Calculated properties

α-quartz SiO2(10-10) with 7.6 vicinal silanols per nm², band of the antisymmetric C-H stretch of CH3 bonded to Si (6 modes per cell) at the reacting site after the step O-H* + SiMe3(NMe2) → O-SiMe3* + HNMe2, A_cell = 1.3 nm²; rev-vdW-DF2 (remark: such values missed their lab check in r2SCAN+rVV10; the product may have lower forms); harmonic wavenumber (intensity-weighted mean): 3015 cm-1